According to DFT-PBE, the SiNb2N3 (10-10) surface (P-3m1, trigonal) (9.9 Å film) has a D(E) averaged from about 0.2 eV below to about 0.2 eV above E_F of 0.470 states/eV per atom.
At the SevenNet-l3i5 (machine-learned potential) level, ordered Si0.3125Ge0.6875 (Pm, monoclinic) shows an enthalpy of formation of 0.02 eV/atom.
According to DFT-PBE, Li2GeSe3 (Cc) has a mean separation ⟨d⟩ between selenium and its 4 closest neighbors of 2.525 Å.
At the DFT-HSE06 level, Zn4SnSiO8 (F-43m, cubic) shows a calculated largest gap near E_F of 3.005 eV and a calculated energy separation between the highest filled and lowest empty states of 3.005 eV.
At the DFT-PBEsol level, La4Sb3 (I-43d) shows a D(E) averaged from about 0.4 eV below to about 0.4 eV above E_F of 0.906 states/eV per atom.
At the DFT-PBE level, CdZnW2O8 (P2, monoclinic) shows an enthalpy of formation of -1.89 eV/atom.
According to DFT-PBE, the Ti7C2N5 (001) surface (C2/m, monoclinic) (13.2 Å film) has a D(E) averaged from about 0.2 eV below to about 0.2 eV above E_F of 0.340 states/eV per atom.
According to DFT-PBEsol, Co substituting for Fe in CrFeB4 (P-6m2) (1 in 4) has a lattice constant a of 2.781 Å, a lattice parameter c of 6.902 Å, an average distance from the impurity site to the 8 nearest atoms of 2.086 Å and a volume change per atom of 0.226 %.